Computed values

La₇Mn₅Os₄O₂₄ [P1] by DFT-r2SCAN → largest atomic moment 4.07 μB, magnetisation 0.37 T, lead of parallel spins over the best other order 9 meV per magnetic atom
Mn₃FeOs₄ [Im3̄m], (110) surface, slab: large by DFT-r2SCAN → adsorption energy of N by r2SCAN -1.56 eV, adsorption energy of O by r2SCAN -1.00 eV, adsorption energy of N less that of O by r2SCAN -0.56 eV
Co₅Ni₂Pt₅ [P2₁/m] by DFT-r2SCAN → volume 12.9 Å³ per atom
double perovskite Sr₂CaWO₆ [P2₁/c] by r²SCAN+rVV10 → bulk modulus 132 GPa
BaMg2N2 [P-3m1] by DD-RSH-CAM with spin-orbit coupling → theoretical band gap 2.28 eV
Zr₁₂Au₄C₉Sb₆ [P3̄1m] by DFT-r2SCAN → density 8.05 g/cm³, energy above competing phases 86 meV/atom, cohesive energy 6.04 eV/atom, states at Fermi level 0.20 per eV per atom
Sc₂GeSe₄ [Fd3̄m] by r²SCAN+rVV10 → magnetic moment 0.00 μB per atom
LiCa₂ZnN [P4/mmm] by DFT-r2SCAN → shear modulus 31 GPa, Young's modulus 76 GPa
Cu₂ReBr₆ [P3̄] by r²SCAN+rVV10 → magnetic moment 0.00 μB per atom
YNi [Cmcm], elements: metals by DFT-r2SCAN (remark: another defect is cheaper) → energy of the cheapest swap of two unlike atoms 4.29 eV
Ta₆BCN [P312] by DFT-r2SCAN → bulk modulus 265 GPa
CaTb₆PtI₁₂ [R3̄] by r²SCAN+rVV10 → density 6.06 g/cm³, energy above competing phases -11 meV/atom